a free-standing (101) film of 8 cation layers cut from non-polar orthorhombic (Pbcn) Hf0.5Zr0.5O2, indexed on a 4.9 × 5.7 × 5.2 Å cell, Hf and Zr in alternate planes, with 3 H2O taken up on each face per 41 Å² cell | r2SCAN+rVV10 (remark: not checked against measurements; sensitive to the arrangement of H) | abs. face-to-face vacuum-level offset 0.01 eV